First-principles data

We ran HSE06 on the (100) surface of AcZnAsO (space group P4/nmm) (4.1 Å film) and found that its mean nearest-neighbour distance is 2.396 Å, its extent of the slab's atomic coordinates along the surface normal is 2.721 Å and its closest atom–atom distance is 2.333 Å.

We ran PET-OMat-S (machine-learned potential) on the (10-10) surface of Sc2Ni3Zn (space group P63/mmc) (8.6 Å film) and found that its surface formation energy is 1.62 J/m2.

When a 2D form of tetragonal LiO₂Cl (space group No. 138) (3-layer slab) is calculated with r²SCAN, the calculated Eg^dir is 3.147 eV.

When orthorhombic Ti₃IrO (space group No. 63) is calculated with HSE06 (remark: doubtful: it includes the strain energy of another functional's geometry), the E_f is -1.58 eV atom⁻¹.

When monoclinic Mg₂Ga₂Al₃ (space group No. 12) is calculated with LDA (remark: doubtful: it includes the strain energy of another functional's geometry), the E_f is -0.08 eV atom⁻¹.

We ran r²SCAN+SOC on Hf5Ga (space group Cmmm) and found that its electronic density of states near the Fermi level (within about 0.4 eV) is 0.952 states/eV per atom.

When Y substituting for Zr in Hf3ZrS7Te (space group P3m1) (1 in 4) is calculated with r²SCAN+D3(BJ), the electronic density of states near the Fermi level (within about 0.4 eV) is 0.107 states/eV per atom.

We ran mBEEF on tetragonal NiAu₈ (space group No. 139) and found that its electronic density of states near the Fermi level (within about 0.2 eV) is 0.373 states/eV per atom.

When Ga_{Al} in orthorhombic TiCu₆Al (space group No. 25) (substituted fraction x = 1/4) is calculated with r²SCAN, the electronic density of states near the Fermi level (within about 0.4 eV) is 0.434 states/eV per atom.

When Co3Cu3Ni2 (space group P2/m) is calculated with EAM (force field), the atomic volume is 11.3 Å³/atom.

When monoclinic Sc₂Sb₂Se₃S₃ (space group No. 6) is calculated with r²SCAN+D3(BJ), the E_f is -1.20 eV atom⁻¹.

We ran PBEsol on hexagonal Co₅Cu (112̄0) (space group No. 187) (4.9 Å slab) and found that its electronic density of states near the Fermi level (within about 0.2 eV) is 1.120 states/eV per atom, its near-EF spin polarization is -68.69 % and its maximum spin magnetic moment on a single atom is 1.903 μB.

When a 2D form of trigonal In₂TeSe (space group No. 164) (1-layer-thick film) is calculated with GW (G0W0 from r²SCAN), the calculated Eg^dir is 2.594 eV.

When La_{Ba} in orthorhombic Ba₂Au₄Ga₃Sb (space group No. 21) (substituted fraction x = 1/6) is calculated with r²SCAN, the substitution energy E_sub is -0.21 eV.

When a neutral H interstitial in MgZnGa2Al2O8 (space group Imm2) (28-atom cell) is calculated with PBEsol, the total magnetization of the cell is 1 μB and the maximum spin magnetic moment on a single atom is 0.394 μB.

When the (100) surface of Sc3AsTe (space group P21/m) (19.2 Å film) is calculated with r²SCAN+SOC, the electronic density of states near the Fermi level (within about 0.2 eV) is 0.895 states/eV per atom.